Formula, Symmetry, System, Theory, Result
(110) Ti4MoIr5 surface, "P4/mmm, tetragonal", thickness t = 8.1 Å, r2SCAN+SOC, average DOS within approximately ±0.2 eV of the Fermi level 0.795 states/eV per atom
(11-20) Ru5Rh surface, "P-6m2, hexagonal", thickness t = 4.0 Å, SOGGA, average DOS within approximately ±0.2 eV of the Fermi level 1.627 states/eV per atom
(0001) Ta2W5 surface, "R-3m, rhombohedral", thickness t = 6.4 Å, DFT (r2SCAN), average DOS within approximately ±0.2 eV of the Fermi level 0.940 states/eV per atom
(10-10) FeGa2Al6 surface, "P-62m, hexagonal", thickness t = 18.2 Å, DFT (LDA), average DOS within approximately ±0.2 eV of the Fermi level 0.350 states/eV per atom; spin polarisation of the electronic states near the Fermi level 3.89 %; largest on-site spin moment 0.470 Bohr magnetons
(11-20) Cr2TaNbC4 surface, "R-3m, rhombohedral", thickness t = 6.1 Å, hybrid DFT (HSE06), average DOS within approximately ±0.2 eV of the Fermi level 0.243 states/eV per atom; spin polarisation of the electronic states near the Fermi level 73.44 %; largest on-site spin moment 2.801 Bohr magnetons
(110) AuGa surface, "Pnma, orthorhombic", thickness t = 6.2 Å, DFT (LDA), average DOS within approximately ±0.2 eV of the Fermi level 0.282 states/eV per atom
(100) Nb5Mo4 surface, "I4/mmm, tetragonal", thickness t = 14.4 Å, DFT-PBEsol, average DOS within approximately ±0.2 eV of the Fermi level 0.885 states/eV per atom
Pd5Se, "C2/m, monoclinic", -, DFT-PBEsol, average DOS within approximately ±0.2 eV of the Fermi level 0.739 states/eV per atom